Relaxed structures from a DFT study of the reaction Ga(CH3)3(g) + H* → Ga(CH3)2* + CH4(g) (exchange with a surface group; the two bonds swap partners) at a surface Si atom on H-covered Si(111)

They can include metastable forms and reference structures, such as a clean host or a free molecule. Learned potentials proposed many of the starting structures, and made any amorphous part.

A slab (C3GaH27Si72), relaxed in r2SCAN+rVV10 with the first 27 atoms held:
103
Lattice="11.5311 0 0 -5.7655 9.9862 0 0 0 30" pbc="T T F"
H 0 0 6
H 3.844 0 6
H 7.687 0 6
H -1.922 3.329 6
H 1.922 3.329 6
H 5.765 3.329 6
H -3.844 6.657 6
H 0 6.657 6
H 3.844 6.657 6
Si 0 0 7.49
Si 3.844 0 7.49
Si 7.687 0 7.49
Si -1.922 3.329 7.49
Si 1.922 3.329 7.49
Si 5.765 3.329 7.49
Si -3.844 6.657 7.49
Si 0 6.657 7.49
Si 3.844 6.657 7.49
Si 0 2.219 8.275
Si 3.844 2.219 8.275
Si 7.687 2.219 8.275
Si -1.922 5.548 8.275
Si 1.922 5.548 8.275
Si 5.766 5.548 8.275
Si -3.844 8.877 8.275
Si 0 8.877 8.275
Si 3.844 8.877 8.275
Si 0.001 2.219 10.624
Si 3.845 2.22 10.624
Si 7.688 2.218 10.623
Si -1.921 5.546 10.624
Si 1.922 5.547 10.625
Si 5.766 5.547 10.624
Si -3.843 8.876 10.624
Si 0.001 8.876 10.624
Si 3.843 8.876 10.624
Si 1.924 1.11 11.408
Si 5.767 1.109 11.409
Si 9.61 1.109 11.409
Si 0.002 4.437 11.412
Si 3.844 4.438 11.412
Si 7.688 4.437 11.409
Si -1.921 7.764 11.408
Si 1.922 7.765 11.412
Si 5.765 7.766 11.408
Si 1.926 1.109 13.76
Si 5.767 1.108 13.761
Si 9.61 1.108 13.761
Si 0.002 4.435 13.766
Si 3.846 4.438 13.766
Si 7.689 4.436 13.761
Si -1.921 7.762 13.76
Si 1.922 7.765 13.766
Si 5.765 7.767 13.76
Si 0.004 0.001 14.543
Si -1.92 3.325 14.549
Si 5.769 3.327 14.55
Si 7.686 6.656 14.544
Si -1.918 9.98 14.543
Si 1.923 9.985 14.549
Si 1.926 3.326 14.553
Si 0 6.654 14.553
Si 3.846 6.657 14.553
Si 0.007 0.003 16.892
Si -1.921 3.325 16.901
Si 1.93 3.315 16.909
Si 5.769 3.325 16.901
Si -0.01 6.656 16.909
Si 3.854 6.665 16.909
Si 7.683 6.656 16.893
Si -1.918 9.976 16.892
Si 1.924 9.985 16.9
Si 1.925 5.545 17.631
Si 0.001 2.217 17.668
Si 3.856 2.204 17.661
Si 7.69 2.216 17.666
Si -1.934 5.543 17.662
Si 5.769 5.542 17.668
Si -3.841 8.874 17.659
Si 0.005 8.875 17.668
Si 3.853 8.888 17.661
H 1.924 5.545 19.138
H 0.001 2.21 19.164
H 3.868 2.177 19.153
H 7.691 2.216 19.161
H -1.962 5.544 19.153
H 5.776 5.545 19.164
H -3.841 8.874 19.155
H 0 8.879 19.164
H 3.868 8.912 19.153
H 3.923 3.945 20.938
H 2.406 3.024 21.004
H -0.461 4.619 20.982
H -0.488 6.394 20.968
H 3.874 7.223 20.973
H 2.321 8.084 20.968
Ga 1.931 5.55 21.297
C 2.948 3.873 21.424
C -0.029 5.517 21.428
C 2.881 7.266 21.424
H 3.129 3.654 22.482
H -0.308 5.521 22.487
H 3.014 7.512 22.482

A slab (C3GaH27Si72), relaxed in r2SCAN+rVV10 with the first 27 atoms held:
103
Lattice="11.5311 0 0 -5.7655 9.9862 0 0 0 30" pbc="T T F"
H 0 0 6
H 3.844 0 6
H 7.687 0 6
H -1.922 3.329 6
H 1.922 3.329 6
H 5.765 3.329 6
H -3.844 6.657 6
H 0 6.657 6
H 3.844 6.657 6
Si 0 0 7.49
Si 3.844 0 7.49
Si 7.687 0 7.49
Si -1.922 3.329 7.49
Si 1.922 3.329 7.49
Si 5.765 3.329 7.49
Si -3.844 6.657 7.49
Si 0 6.657 7.49
Si 3.844 6.657 7.49
Si 0 2.219 8.275
Si 3.844 2.219 8.275
Si 7.687 2.219 8.275
Si -1.922 5.548 8.275
Si 1.922 5.548 8.275
Si 5.766 5.548 8.275
Si -3.844 8.877 8.275
Si 0 8.877 8.275
Si 3.844 8.877 8.275
Si 0 2.219 10.624
Si 3.845 2.22 10.624
Si 7.688 2.219 10.623
Si -1.921 5.546 10.624
Si 1.922 5.547 10.625
Si 5.766 5.547 10.624
Si -3.843 8.876 10.624
Si 0.001 8.876 10.624
Si 3.843 8.876 10.624
Si 1.924 1.11 11.408
Si 5.767 1.109 11.41
Si 9.61 1.109 11.409
Si 0.002 4.437 11.412
Si 3.845 4.438 11.412
Si 7.688 4.437 11.41
Si -1.92 7.765 11.408
Si 1.922 7.766 11.412
Si 5.765 7.767 11.408
Si 1.926 1.109 13.76
Si 5.767 1.109 13.762
Si 9.61 1.108 13.762
Si 0.002 4.436 13.766
Si 3.846 4.438 13.766
Si 7.689 4.436 13.762
Si -1.921 7.763 13.76
Si 1.922 7.766 13.767
Si 5.765 7.768 13.76
Si 0.004 0.001 14.544
Si -1.92 3.326 14.55
Si 7.686 6.656 14.543
Si -1.919 9.981 14.544
Si 7.688 -0.001 14.55
Si 1.925 3.326 14.552
Si 5.768 3.327 14.551
Si 0 6.655 14.554
Si 3.846 6.658 14.553
Si 0.007 0.003 16.893
Si 7.689 -0.001 16.902
Si -1.921 3.326 16.901
Si 1.929 3.315 16.907
Si 5.769 3.326 16.904
Si -0.01 6.657 16.91
Si 3.854 6.666 16.908
Si 7.684 6.657 16.892
Si -1.918 9.978 16.893
Si 1.926 5.546 17.631
Si 0.001 2.218 17.668
Si 3.854 2.205 17.663
Si 7.69 2.217 17.668
Si -1.934 5.543 17.662
Si 5.77 5.544 17.669
Si -3.841 8.874 17.66
Si 0.004 8.876 17.669
Si 3.852 8.888 17.662
H 1.927 5.545 19.138
H 0.003 2.212 19.164
H 3.862 2.18 19.154
H 7.692 2.217 19.163
H -1.962 5.544 19.154
H 5.777 5.551 19.164
H -3.841 8.873 19.155
H -0.002 8.879 19.165
H 3.868 8.909 19.154
H 3.994 4.032 20.872
H -0.39 4.494 20.918
H 2.205 8.076 20.914
H -0.518 6.262 21.016
H 2.553 3.026 21.123
H 3.804 7.316 21.052
Ga 1.944 5.537 21.305
C 3.07 3.932 21.444
C -0.012 5.385 21.422
C 2.782 7.309 21.434
H 3.354 3.797 22.492
H -0.293 5.304 22.477
H 2.826 7.598 22.49

A slab (C2GaH23Si72), relaxed in r2SCAN+rVV10 with the first 27 atoms held:
98
Lattice="11.5311 0 0 -5.7655 9.9862 0 0 0 30" pbc="T T F"
H 0 0 6
H 3.844 0 6
H 7.687 0 6
H -1.922 3.329 6
H 1.922 3.329 6
H 5.765 3.329 6
H -3.844 6.657 6
H 0 6.657 6
H 3.844 6.657 6
Si 0 0 7.49
Si 3.844 0 7.49
Si 7.687 0 7.49
Si -1.922 3.329 7.49
Si 1.922 3.329 7.49
Si 5.765 3.329 7.49
Si -3.844 6.657 7.49
Si 0 6.657 7.49
Si 3.844 6.657 7.49
Si 0 2.219 8.275
Si 3.844 2.219 8.275
Si 7.687 2.219 8.275
Si -1.922 5.548 8.275
Si 1.922 5.548 8.275
Si 5.766 5.548 8.275
Si -3.844 8.877 8.275
Si 0 8.877 8.275
Si 3.844 8.877 8.275
Si 0.001 2.218 10.625
Si 3.845 2.219 10.624
Si 7.688 2.218 10.624
Si -1.921 5.547 10.625
Si 1.922 5.547 10.624
Si 5.766 5.547 10.624
Si -3.842 8.877 10.624
Si 0.002 8.875 10.624
Si 3.844 8.876 10.624
Si 1.924 1.109 11.411
Si 5.766 1.108 11.409
Si 9.61 1.109 11.41
Si 0.001 4.437 11.411
Si 3.845 4.438 11.411
Si 7.689 4.436 11.409
Si -1.92 7.767 11.409
Si 1.923 7.765 11.411
Si 5.767 7.767 11.406
Si 1.926 1.111 13.766
Si 5.767 1.107 13.762
Si 9.61 1.108 13.763
Si 0.002 4.436 13.764
Si 3.845 4.439 13.764
Si 7.69 4.435 13.762
Si -1.918 7.766 13.762
Si 1.925 7.763 13.764
Si 5.766 7.766 13.757
Si 5.767 3.325 14.546
Si -3.842 6.657 14.538
Si -5.762 9.984 14.543
Si 1.923 9.982 14.547
Si -1.919 3.326 14.551
Si 1.924 3.329 14.555
Si 0.003 6.654 14.55
Si 3.85 6.657 14.553
Si -1.919 9.984 14.553
Si 1.921 3.344 16.909
Si 5.768 3.324 16.897
Si 9.61 3.325 16.905
Si 0.016 6.639 16.902
Si 3.834 6.644 16.905
Si -3.842 6.655 16.886
Si -5.763 9.982 16.893
Si -1.919 9.982 16.909
Si 1.924 9.98 16.899
Si 0.005 2.213 17.659
Si 3.842 2.221 17.662
Si 7.688 2.212 17.663
Si -1.922 5.548 17.655
Si 1.93 5.548 17.73
Si 5.77 5.545 17.653
Si -3.844 8.87 17.659
Si 0.005 8.861 17.658
Si 3.848 8.869 17.655
H 5.793 5.531 19.149
H -1.948 5.559 19.15
H 0.003 2.192 19.156
H 3.847 2.23 19.161
H 7.685 2.214 19.159
H -3.852 8.862 19.156
H 0.018 8.85 19.158
H 3.843 8.889 19.152
Ga 1.908 5.587 20.141
H 4.173 6.789 20.546
H -0.224 4.194 20.615
C 0.325 4.984 21.127
H -0.351 5.84 21.229
C 3.448 6.251 21.154
H 3.954 5.4 21.619
H 3.1 6.902 21.959
H 0.596 4.65 22.129
